crystal  symmetry  method  remark  formation energy [eV/atom]
rhombohedral rubidium yttrium indium iodide (RbYIn2I6)  No. 146  DFT-PBEsol  -  -1.2
triclinic Sn6GaInPt4Sr4  No. 1  DFT (r2SCAN)  doubtful: it includes the strain energy of another functional's geometry  -0.8
monoclinic MgCd4S3TeSe  No. 8  DFT-PBEsol  -  -0.7
NaLiTiTeO6  R3  DFT (LDA)  doubtful: it includes the strain energy of another functional's geometry  -2.3
Mg6TlIn3Ga6  C2  MACE-MPA-0 (machine-learned potential)  -  -0.1
tetragonal zirconium titanium nitride (ZrTi6N7)  No. 139  DFT (r2SCAN)  -  -1.9
rhombohedral Ta-Mo compound Ta3Mo4  No. 166  SCAN+rVV10  doubtful: it includes the strain energy of another functional's geometry  -0.2
orthorhombic ordered K0.5Li0.5Br  No. 63  DFT (r2SCAN)  -  -2.0